First-principles data

Formula	System	Method	Remark	Result
(0001)-oriented β-Si3N4 with surface concentrations of 6.0 × 10¹⁴ NH2/cm² and 6.0 × 10¹⁴ NH/cm²	surface N atom (bonded to 2 Si, and to Hf of the adsorbate; 1.5 Å below the adsorbate-free surface's top heavy atom) beside the adsorbed product of the step N-H* + N-Hf(NH2)3* → (N)2Hf(NH2)2* + NH3 (earlier: HfCl4 binds at N-H and loses Cl as HCl, then NH3 replaces the grafted group's Cl with NH2, releasing HCl (three times)), adsorbate coverage of 0.67 per nm²	HSE06 ΔSCF on r2SCAN+rVV10 geometries	its lab check passed, but had no case like this; the product may have lower forms	core-level N 1s binding energy (from the vacuum level of the adsorbate-free surface, calibrated to one measured line) 399.63 eV; core-level N 1s binding-energy shift (relative to the substrate's own line) -0.81 eV
OH-terminated amorphous SiO2 (4.1 OH nm⁻²)	N atom (in C16H41HfN4; bonded to H, 2 C and Hf; donating an H bond to O) of reacted Hf(NEt2)4 (turned into C16H41HfN4 (with H from the slab, on O)), adsorbate coverage of 0.34 per nm²	PBEsol ΔSCF on r2SCAN+rVV10 geometries	its lab check passed, but had no case like this; one small patch, and a learned potential made the glass; the surface is metastable, as it has a lower form; other products may be lower	core-level N 1s binding energy (from the vacuum level of the adsorbate-free surface, calibrated to one measured line) 405.22 eV